First-principles data

## Y4InN2S [P-6m2]
DFT-r2SCAN results
unscreened free-electron (Drude) plasma energy: 3.46 eV
lowest unscreened intraband plasma energy over electric-field directions: 1.36 eV
lowest-energy plasmon: 13.08 eV
solar absorptance of an opaque sample: 54 %
visible light transmittance of a 10 nm film: 40 %
spectral width of the hyperbolic regime: 0.00 eV

## GdHg [Pm-3m]
DFT-r2SCAN results
unscreened free-electron (Drude) plasma energy: 4.56 eV
lowest-energy plasmon: 12.39 eV
−Re(ε)/Im(ε) at a wavelength of 633 nm: 0.37
solar absorptance of an opaque sample: 41 %
visible light transmittance of a 10 nm film: 33 %
mean imaginary dielectric constant ε₂ due to interband transitions at wavelengths of 800 to 2500 nm: 31

## V4AlSn [Cmmm]
DFT-r2SCAN results
unscreened free-electron (Drude) plasma energy: 2.06 eV
lowest unscreened intraband plasma energy over electric-field directions: 0.68 eV
lowest-energy plasmon: 17.87 eV
solar absorptance of an opaque sample: 48 %
visible light transmittance of a 10 nm film: 16 %
spectral width of the hyperbolic regime: 0.00 eV

## NbMoB2 [Pmc2_1]
DFT-r2SCAN results
unscreened free-electron (Drude) plasma energy: 5.43 eV
lowest unscreened intraband plasma energy over electric-field directions: 5.12 eV
lowest-energy plasmon: 23.90 eV
solar absorptance of an opaque sample: 40 %
visible light transmittance of a 10 nm film: 23 %
spectral width of the hyperbolic regime: 0.00 eV

## Sr2Pt4GaAl3 [P-4m2]
DFT-r2SCAN results
unscreened free-electron (Drude) plasma energy: 4.93 eV
lowest unscreened intraband plasma energy over electric-field directions: 3.31 eV
lowest-energy plasmon: 12.23 eV
−Re(ε)/Im(ε) at a wavelength of 633 nm: 0.80
solar absorptance of an opaque sample: 31 %
visible light transmittance of a 10 nm film: 34 %

## Pt9AuGa2 [P4/mmm]
DFT-r2SCAN results
unscreened free-electron (Drude) plasma energy: 4.58 eV
lowest unscreened intraband plasma energy over electric-field directions: 3.54 eV
−Re(ε)/Im(ε) at a wavelength of 633 nm: 0.17
solar absorptance of an opaque sample: 33 %
visible light transmittance of a 10 nm film: 15 %
spectral width of the hyperbolic regime: 0.00 eV

## Ba2Pd5Au12 [R-3m]
DFT-r2SCAN results
unscreened free-electron (Drude) plasma energy: 3.87 eV
lowest unscreened intraband plasma energy over electric-field directions: 3.49 eV
−Re(ε)/Im(ε) at a wavelength of 633 nm: 0.07
solar absorptance of an opaque sample: 43 %
visible light transmittance of a 10 nm film: 28 %
spectral width of the hyperbolic regime: 0.00 eV

## Ca2NiGa2 [C2/m]
DFT-r2SCAN results
unscreened free-electron (Drude) plasma energy: 3.33 eV
lowest unscreened intraband plasma energy over electric-field directions: 1.95 eV
lowest-energy plasmon: 12.52 eV
−Re(ε)/Im(ε) at a wavelength of 633 nm: 0.44
solar absorptance of an opaque sample: 38 %
visible light transmittance of a 10 nm film: 33 %

## Y2Ni3RhSi4 [P-4m2]
DFT-r2SCAN results
unscreened free-electron (Drude) plasma energy: 4.42 eV
lowest unscreened intraband plasma energy over electric-field directions: 3.75 eV
lowest-energy plasmon: 17.70 eV
−Re(ε)/Im(ε) at a wavelength of 633 nm: 0.03
solar absorptance of an opaque sample: 45 %
visible light transmittance of a 10 nm film: 31 %

## Sr2NiPtAl4 [Amm2]
DFT-r2SCAN results
unscreened free-electron (Drude) plasma energy: 3.94 eV
lowest unscreened intraband plasma energy over electric-field directions: 3.27 eV
lowest-energy plasmon: 13.04 eV
−Re(ε)/Im(ε) at a wavelength of 633 nm: 0.41
solar absorptance of an opaque sample: 42 %
visible light transmittance of a 10 nm film: 43 %

## Ba2Pd2Ga [Immm]
DFT-r2SCAN results
unscreened free-electron (Drude) plasma energy: 3.31 eV
lowest unscreened intraband plasma energy over electric-field directions: 1.75 eV
lowest-energy plasmon: 7.71 eV
−Re(ε)/Im(ε) at a wavelength of 633 nm: 0.12
solar absorptance of an opaque sample: 44 %
visible light transmittance of a 10 nm film: 38 %

## Ti4CBi2N [P-3m1]
DFT-r2SCAN results
unscreened free-electron (Drude) plasma energy: 4.99 eV
lowest unscreened intraband plasma energy over electric-field directions: 3.31 eV
lowest-energy plasmon: 15.96 eV
−Re(ε)/Im(ε) at a wavelength of 633 nm: 0.16
solar absorptance of an opaque sample: 40 %
visible light transmittance of a 10 nm film: 27 %

## CsCl-type TmSb
r²SCAN+rVV10 results
unscreened free-electron (Drude) plasma energy: 4.43 eV
lowest-energy plasmon: 15.67 eV
solar absorptance of an opaque sample: 45 %
visible light transmittance of a 10 nm film: 44 %
mean imaginary dielectric constant ε₂ due to interband transitions at wavelengths of 800 to 2500 nm: 28

## La2NiZn7 [P-4m2]
DFT-r2SCAN results
unscreened free-electron (Drude) plasma energy: 4.27 eV
lowest unscreened intraband plasma energy over electric-field directions: 3.43 eV
lowest-energy plasmon: 12.48 eV
−Re(ε)/Im(ε) at a wavelength of 633 nm: 0.48
solar absorptance of an opaque sample: 33 %
visible light transmittance of a 10 nm film: 28 %

## Zr5CuSb3 [P63/mcm]
DFT-r2SCAN results
unscreened free-electron (Drude) plasma energy: 2.88 eV
lowest unscreened intraband plasma energy over electric-field directions: 2.11 eV
lowest-energy plasmon: 17.72 eV
solar absorptance of an opaque sample: 47 %
visible light transmittance of a 10 nm film: 25 %
spectral width of the hyperbolic regime: 0.00 eV

## Ti2Ga3Al3 [Pmmm]
DFT-r2SCAN results
unscreened free-electron (Drude) plasma energy: 5.53 eV
lowest unscreened intraband plasma energy over electric-field directions: 5.30 eV
lowest-energy plasmon: 15.72 eV
solar absorptance of an opaque sample: 42 %
visible light transmittance of a 10 nm film: 24 %
spectral width of the hyperbolic regime: 0.00 eV

## CaYPd4Ge2 [P-6m2]
DFT-r2SCAN results
unscreened free-electron (Drude) plasma energy: 5.60 eV
lowest unscreened intraband plasma energy over electric-field directions: 4.12 eV
lowest-energy plasmon: 13.28 eV
−Re(ε)/Im(ε) at a wavelength of 633 nm: 0.50
solar absorptance of an opaque sample: 39 %
visible light transmittance of a 10 nm film: 56 %

## Eu2AsI [R-3m]
r²SCAN+rVV10 results
unscreened free-electron (Drude) plasma energy: 0.76 eV
lowest unscreened intraband plasma energy over electric-field directions: 0.63 eV
lowest-energy plasmon: 11.71 eV
solar absorptance of an opaque sample: 77 %
visible light transmittance of a 10 nm film: 65 %
spectral width of the hyperbolic regime: 0.00 eV

## ScHfRuRh [F-43m]
DFT-r2SCAN results
unscreened free-electron (Drude) plasma energy: 3.72 eV
lowest-energy plasmon: 12.11 eV
−Re(ε)/Im(ε) at a wavelength of 633 nm: 0.10
solar absorptance of an opaque sample: 44 %
visible light transmittance of a 10 nm film: 33 %
mean imaginary dielectric constant ε₂ due to interband transitions at wavelengths of 800 to 2500 nm: 45

## CaIrIn5 [P4/mmm]
DFT-r2SCAN results
unscreened free-electron (Drude) plasma energy: 4.92 eV
lowest unscreened intraband plasma energy over electric-field directions: 4.80 eV
lowest-energy plasmon: 12.20 eV
−Re(ε)/Im(ε) at a wavelength of 633 nm: 0.39
solar absorptance of an opaque sample: 36 %
visible light transmittance of a 10 nm film: 20 %

## Y2RhPd3Ga4 [P-4m2]
DFT-r2SCAN results
unscreened free-electron (Drude) plasma energy: 4.87 eV
lowest unscreened intraband plasma energy over electric-field directions: 4.17 eV
lowest-energy plasmon: 13.60 eV
−Re(ε)/Im(ε) at a wavelength of 633 nm: 0.73
solar absorptance of an opaque sample: 35 %
visible light transmittance of a 10 nm film: 36 %

## La4Bi2PSe [P2/m]
r²SCAN+rVV10 results
unscreened free-electron (Drude) plasma energy: 2.97 eV
lowest unscreened intraband plasma energy over electric-field directions: 2.90 eV
lowest-energy plasmon: 0.80 eV
width Δ(ħω) of the transparency band above the plasmon: 0.05 eV
solar absorptance of an opaque sample: 65 %
visible light transmittance of a 10 nm film: 44 %

## MgPt2Au [I4/mmm]
DFT-r2SCAN results
unscreened free-electron (Drude) plasma energy: 5.94 eV
−Re(ε)/Im(ε) at a wavelength of 633 nm: 0.45
solar absorptance of an opaque sample: 35 %
visible light transmittance of a 10 nm film: 28 %
spectral width of the hyperbolic regime: 0.00 eV
mean imaginary dielectric constant ε₂ due to interband transitions at wavelengths of 800 to 2500 nm: 36

## Zr3NiSi3 [C2/m]
DFT-r2SCAN results
unscreened free-electron (Drude) plasma energy: 2.41 eV
lowest unscreened intraband plasma energy over electric-field directions: 2.21 eV
lowest-energy plasmon: 18.30 eV
solar absorptance of an opaque sample: 47 %
visible light transmittance of a 10 nm film: 26 %
spectral width of the hyperbolic regime: 0.00 eV

## Nb5GaAs2 [I4/mcm]
DFT-r2SCAN results
unscreened free-electron (Drude) plasma energy: 3.27 eV
lowest unscreened intraband plasma energy over electric-field directions: 3.01 eV
lowest-energy plasmon: 20.73 eV
solar absorptance of an opaque sample: 41 %
visible light transmittance of a 10 nm film: 18 %
spectral width of the hyperbolic regime: 0.00 eV

## Hf2VAuN [P4/mmm]
DFT-r2SCAN results
unscreened free-electron (Drude) plasma energy: 3.31 eV
lowest-energy plasmon: 13.60 eV
solar absorptance of an opaque sample: 51 %
visible light transmittance of a 10 nm film: 21 %
spectral width of the hyperbolic regime: 0.00 eV
mean imaginary dielectric constant ε₂ due to interband transitions at wavelengths of 800 to 2500 nm: 19

## CuAu2GeSe4 [I-4]
DFT-r2SCAN results
unscreened free-electron (Drude) plasma energy: 2.65 eV
lowest unscreened intraband plasma energy over electric-field directions: 2.50 eV
lowest-energy plasmon: 14.57 eV
solar absorptance of an opaque sample: 67 %
visible light transmittance of a 10 nm film: 62 %
spectral width of the hyperbolic regime: 0.00 eV

## Ba2PtAuAs2 [P-6m2]
r²SCAN+rVV10 results
unscreened free-electron (Drude) plasma energy: 3.35 eV
lowest unscreened intraband plasma energy over electric-field directions: 0.26 eV
lowest-energy plasmon: 11.67 eV
solar absorptance of an opaque sample: 57 %
visible light transmittance of a 10 nm film: 46 %
spectral width of the hyperbolic regime: 0.32 eV

## Sc3SeS2 [Immm]
DFT-r2SCAN results
unscreened free-electron (Drude) plasma energy: 5.25 eV
lowest unscreened intraband plasma energy over electric-field directions: 3.78 eV
lowest-energy plasmon: 2.71 eV
−Re(ε)/Im(ε) at a wavelength of 633 nm: 1.8
solar absorptance of an opaque sample: 32 %
visible light transmittance of a 10 nm film: 75 %

## MgZn7 [Fm-3m]
DFT-r2SCAN results
unscreened free-electron (Drude) plasma energy: 10.07 eV
lowest-energy plasmon: 11.85 eV
−Re(ε)/Im(ε) at a wavelength of 633 nm: 4.0
solar absorptance of an opaque sample: 9 %
visible light transmittance of a 10 nm film: 20 %
mean imaginary dielectric constant ε₂ due to interband transitions at wavelengths of 800 to 2500 nm: 59

## Zr2PtGa2 [C2/m]
DFT-r2SCAN results
unscreened free-electron (Drude) plasma energy: 3.19 eV
lowest unscreened intraband plasma energy over electric-field directions: 2.60 eV
lowest-energy plasmon: 15.84 eV
solar absorptance of an opaque sample: 45 %
visible light transmittance of a 10 nm film: 28 %
spectral width of the hyperbolic regime: 0.00 eV

## Ti6Ir2N [C2/m]
DFT-r2SCAN results
unscreened free-electron (Drude) plasma energy: 3.19 eV
lowest unscreened intraband plasma energy over electric-field directions: 3.00 eV
lowest-energy plasmon: 13.88 eV
solar absorptance of an opaque sample: 46 %
visible light transmittance of a 10 nm film: 26 %
spectral width of the hyperbolic regime: 0.00 eV